Calculated properties

Calculations on Ga2Hf6C (space group No. 123) (at the lattice parameters of Ti6Ga2C) with DFT-r2SCAN yield a mean distance to the nearest neighbour of 2.416 Å and a mean distance from the Hf site to its first shell of neighbours of 2.700 Å.
Calculations on alpha-oxygen (O) (at p = 3 GPa) with HSE06+D3 (remark: doubtful: two programs disagree under rVV10) yield a mean distance to the nearest neighbour of 1.208 Å.
Calculations on ZrMgN2 (space group No. 62) (at the lattice parameters of MgTiN2) with DFT-r2SCAN yield a mean distance to the nearest neighbour of 2.004 Å and a mean distance from the Zr site to its 5 nearest neighbours of 2.073 Å.
With DFT-PBEsol, we obtain for AlHBr (space group No. 71) (at the lattice parameters of TlHBr) a mean distance to the nearest neighbour of 2.013 Å.
With DFT-r2SCAN, we obtain for SnCd7 (space group No. 225) (at the lattice parameters of Ag7Sn) a mean distance to the nearest neighbour of 2.941 Å and a mean distance from the Cd site to its 12 nearest neighbours of 2.941 Å.
With DFT-r2SCAN, we obtain for GeSi7 (space group R3) (on the lattice of SnSi7) a mean distance to the nearest neighbour of 2.345 Å and a mean distance from the Ge site to its 5 nearest neighbours of 2.659 Å.
With DFT-r2SCAN, we obtain for Sr3Sc2O6 (space group I4/mmm) (on the lattice of Sr3Al2O6) a mean distance to the nearest neighbour of 2.064 Å and a mean distance from the Sc site to its 5 nearest neighbours of 1.942 Å.
Calculations on ZnAgSr (space group No. 129) (at the lattice parameters of SrPtZn) with DFT-r2SCAN yield a mean distance to the nearest neighbour of 2.828 Å and a mean distance from the Ag site to its 4 nearest neighbours of 2.631 Å.
Calculations on Ga4In3P7 (space group No. 160) (at the lattice parameters of In3Ga4As7) with DFT-r2SCAN yield a mean distance to the nearest neighbour of 2.485 Å and a mean distance from the P site to its 4 nearest neighbours of 2.540 Å.
Calculations on Cs2BaMnBr6 (space group P-3m1) (on the lattice of Cs2SrMnBr6) with DFT-HSE06 yield a mean distance to the nearest neighbour of 2.953 Å and a mean distance from the Ba site to its 6 nearest neighbours of 3.121 Å.
Calculations on CoBr3 (space group No. 12) (at the lattice parameters of IrBr3) with r2SCAN+rVV10 yield a mean distance to the nearest neighbour of 2.421 Å and a mean distance from the Co site to its 6 nearest neighbours of 2.423 Å.
Calculations on Ba2H3Br (space group No. 164) (sheared by +1.5% between the [11-20] and [1-100] axes) with DFT-r2SCAN yield a mean distance to the nearest neighbour of 2.767 Å, a shortest distance from Ba to its first shell of neighbours of 2.589 Å and a longest distance from Ba to its first shell of neighbours of 3.003 Å.